Simulation summary

Ge5C3 (space group Cm), (010) surface, 6.7 Å film / PBEsol / surface energy γ: 0.44 J m⁻²
t-Te, (10-11) surface plane, 11.6 Å slab / r2SCAN (remark: doubtful: it includes the strain energy of another functional's geometry) / surface energy γ: 0.44 J m⁻²
layered LiMoO2 (space group R-3m), (11-20) surface plane, 6.9 Å slab / PBE (remark: doubtful: it includes the strain energy of another functional's geometry) / surface energy γ: 1.55 J m⁻²
MoP2 (space group C2/m), (100) surface plane, 14.7 Å slab / LDA (remark: doubtful: it includes the strain energy of another functional's geometry) / surface energy γ: 1.83 J m⁻²
rhombohedral LiNbO3 (space group R3c), (11-20) surface plane, 7.7 Å slab / PBEsol / surface energy γ: 1.21 J m⁻²
Rb2PdC2 (space group P-3m1), (11-20) surface, 10.7 Å film / PBE (remark: doubtful: it includes the strain energy of another functional's geometry) / surface energy γ: 0.30 J m⁻²
CuPt-ordered In0.5Ga0.5Sb (space group R3m), (11-20) surface plane, 6.8 Å slab / LDA (remark: doubtful: it includes the strain energy of another functional's geometry) / surface energy γ: 0.59 J m⁻²
LaNiBN (space group P4/nmm), (001) surface, 7.4 Å film / PBEsol / surface energy γ: 0.99 J m⁻²
AlAs3GaIn3N2 (space group Cm), (010) surface plane, 3.9 Å slab / LDA (remark: doubtful: it includes the strain energy of another functional's geometry) / surface energy γ: 0.54 J m⁻²
Al2Ni (space group P21/m), (010) surface plane, 4.2 Å slab / EAM (force field) / surface energy γ: 1.51 J m⁻²
Mg4SiGe (space group R-3m), (11-20) surface, 4.5 Å film / PET-OMat-S (machine-learned potential) / surface energy γ: 0.67 J m⁻²
Au4Cr (space group I4/m), (110) surface plane, 9.2 Å slab / RPBE / surface energy γ: 1.10 J m⁻²
InGaNSb (space group R3m), (11-20) surface, 7.8 Å film / PBEsol / surface energy γ: 0.35 J m⁻²
WMn2B4 (space group Immm), (010) surface, 6.2 Å film / PET-OMat-S (machine-learned potential) / surface energy γ: 2.96 J m⁻²
wurtzite MgTe, (10-10) surface plane, 16.0 Å slab / PW91 (remark: doubtful: it includes the strain energy of another functional's geometry) / surface energy γ: 0.29 J m⁻²
As2Ga3N (space group P3m1), (11-20) surface plane, 7.5 Å slab / MS2 (remark: doubtful: it includes the strain energy of another functional's geometry) / surface energy γ: 0.32 J m⁻²